{"compound": "zirconium titanium iron selenide (Zr3Ti3FeSe2)", "space_group": "No. 157", "method": "DFT (r2SCAN)", "calculated density [g/cm^3]": 6.665, "mean nearest-neighbour distance [Å]": 2.606, "lattice parameter along the a axis [Å]": 7.271, "cell length c [Å]": 6.868, "average bond length from Ti to its 2 closest atoms [Å]": 2.526}
{"compound": "magnesium zirconium oxide (Mg2ZrO4)", "space_group": "No. 12", "system": "(010)-oriented surface, thickness t = 8.3 Å", "method": "DFT (r2SCAN)", "ionization potential (IP) [eV]": 4.5}
{"compound": "TiCoPtGa", "space_group": "I-4m2", "method": "hybrid DFT (HSE06)", "density of electronic states g(E) within roughly 0.2 eV on either side of the Fermi level [states/eV per atom]": 0.094}
{"compound": "Ga6P3As2Sb", "space_group": "No. 8", "system": "substitutional Sn on the As site (site 2 of 2), 1 of 6 replaced", "method": "DFT-PBEsol", "remark": "doubtful", "substitution energy E_sub [eV]": 1.4}